DFT results

Within MS1, Sc2Te3 [I41md] (remark: doubtful) is found to have an orientationally averaged effective hole mass (harmonic average) of 1.800 m₀. Ni3C [P6322] was studied in PBEsol, where its formation enthalpy equals 0.01 eV/atom. Experiment gives Ni3C (R-3c) a formation enthalpy of 9.2 kcal/mol, or 0.0997 eV/atom (298 K). ScGaInAlN4 [P1] (2 + 2 superlattice) was studied in rev-vdW-DF2 (remark: doubtful: it includes the strain energy of another functional's geometry), where its formation enthalpy equals -0.96 eV/atom. Sn2AuCuCa [P2/m, No. 10] ((1,1) superlattice) was studied in r2SCAN, where its density equals 7.811 g/cm^3, its nearest-neighbor distance averaged over all atoms equals 2.749 Å, its unit cell dimension a equals 4.983 Å, its b equals 4.366 Å, its lattice constant c equals 10.61 Å and its angle between the a and c axes of the conventional cell equals 97.73 °. Within PBEsol, Zr2Hf2C2SeS [P-6m2, No. 187] ((1,1) superlattice) is found to have a volume of 15.2 A^3/atom. VNbKCsN4 [F-43m, No. 216] ((1,1) superlattice) was studied in HSE06 (remark: doubtful), where its orientationally averaged effective hole mass (harmonic average) equals 0.391 m₀. Within r2SCAN, Zn2SiGeP4 [Pc, No. 7] ((2,2) superlattice) is found to have a volume of 19.6 A^3/atom. Within PBEsol, MgCdTe2 [P4/mmm] is found to have a DOS within ~0.4 eV of EF of 0.326 states/eV per atom.